Computed values

Mg₃Zn₂CdTe₆ in P31m, (10-10) surface plane, t_film = 6.7 Å / MACE-MPA-0 (machine-learned potential) / surface energy per unit area 0.2 J/m^2
Ge₂SiC in R3m, (11-20) surface plane, t_film = 8.8 Å / LDA / surface energy per unit area 1.1 J/m^2
ordered AlP₀.₅Sb₀.₅ in P3m1, (11-20) surface plane, t_film = 10.2 Å / MACE-MPA-0+D3(BJ) (machine-learned potential) / surface energy per unit area 0.7 J/m^2
fcc Ca, (110) surface plane, t_film = 9.8 Å / PBE+D3(BJ) / surface energy per unit area 0.7 J/m^2
NaBi in P4/mmm, (101) surface plane, t_film = 11.3 Å / LDA+SOC (remark: doubtful: it includes the strain energy of another functional's geometry) / surface energy per unit area 0.4 J/m^2
ZrNbN₂ in P-6m2, (11-20) surface plane, t_film = 6.1 Å / PBEsol / surface energy per unit area 2.6 J/m^2
MgZnSSe in P3m1, (11-20) surface plane, t_film = 6.1 Å / PBE / surface energy per unit area 0.4 J/m^2
Si₅C₃ in Cm, (010) surface plane, t_film = 8.0 Å / PBEsol (remark: doubtful: the cells may differ in a second way, such as a distortion that only some of them made, so their differences needn't come from the stated change) / surface energy per unit area 1.2 J/m^2
ordered Ga₀.₈Al₀.₂P in I-4m2, (100) surface plane, t_film = 5.8 Å / MACE-MPA-0+D3(BJ) (machine-learned potential) / surface energy per unit area 1.0 J/m^2
ZnSeO4 in P2/c, (001) surface, 9.6 Å film / CHGNet 0.3.0+D3(BJ) (machine-learned potential) (remark: doubtful: the cells may differ in a second way, such as a distortion that only some of them made, so their differences needn't come from the stated change) / surface energy per unit area -0.2 J/m^2
VNbCN in P3m1, (11-20) surface plane, t_film = 5.8 Å / PBEsol / surface energy per unit area 2.9 J/m^2
WTi₅C₆ in C2/m, (100) surface plane, t_film = 6.4 Å / SevenNet-l3i5 (machine-learned potential) / surface energy per unit area 1.9 J/m^2